{"compound": "FeSe", "space_group": "P63/mmc", "system": "(10-10) surface, 6.4 Å film", "method": "DFT-PBEsol", "magnetic moment [μB per atom]": 0.91}